Simulation summary

compound, symmetry, functional, result
C20H10Cl2N2O2, P-1, r²SCAN+rVV10, computed least direct gap 1.38 eV
VTe3, "Cmcm, #63", r²SCAN+rVV10, mean Bader charge (V) 1.10 e; mean Bader charge (Te) -0.37 e
Fr3Ni2O4, "P2_1/m, #11", r²SCAN+U, nearest neighbours (Ni–O) 1.81 Å; nearest neighbours (Fr–O) 2.94 Å
Ca2MgIr3Ga4, P-4m2, r²SCAN, states at Fermi level with spin-orbit coupling 0.47 per eV per atom